DFT results

DFT-r2SCAN gives a Si dangling bond (backed by three Si, a centre of the Pb family) with added H near the interface of SiO2/Si(110) (0.9 Å into the Si from interface 2) (remark: one site in one model; a lower structure may be missing; the same calculation in HSE06 missed its lab check) an energy gained on binding H from an interstitial site 7.7 Å deep in the Si (positive if bound), with E_F at the Si valence-band maximum of 2.05 eV, a binding energy relative to interstitial H at a depth of 7.7 Å in the Si (positive if bound) with the Fermi level at Si midgap of 2.43 eV and an E_bind w.r.t. interstitial H lying 7.7 Å into the Si (ε_F = E_CBM of Si, positive if exothermic) of 2.43 eV.